{"compound": "ordered AlP0.25As0.75", "space_group": "Amm2, no. 38", "method": "DFT-r2SCAN", "ΔEf [eV atom⁻¹]": -0.66}
{"compound": "RhAlF6", "space_group": "R-3, no. 148", "method": "DFT-r2SCAN", "lowest q = 0 optical phonon frequency ν_opt (minus sign if imaginary) [cm-1]": 170.7, "average high-frequency dielectric constant": 2.688, "long-wavelength index of refraction (isotropic average)": 1.639, "double refraction (ne − no)": 0.035}